## nitrogen vacancy with an added fluorine atom near the interface of Si₃N₄ deposited on the polar faces of Al₀.₂₅Ga₀.₇₅N, 1.4 Å into the Al0.25Ga0.75N from interface 1, the metal face, (0001), of Al0.25Ga0.75N against Si3N4
HSE results
remark: one site in one model; this method missed its lab check
transition level above valence band of Al0.25Ga0.75N (+2/0): 2.81 eV

## Al vacancy near the interface of SiO₂ on polar Al₀.₂₅Ga₀.₇₅N surfaces, 5.9 Å into the Al0.25Ga0.75N from interface 1, the metal face, (0001), of Al0.25Ga0.75N against SiO2, at a site bonded to 4 N
HISS results
remark: one site in one model; the defect moves or rebonds away from this site; includes a wider rearrangement of the stack; not converged with the cell's size; an unsure charge correction; the same calculation in HSE06 missed its lab check
transition level above valence band of Al0.25Ga0.75N (+4/+3): 0.63 eV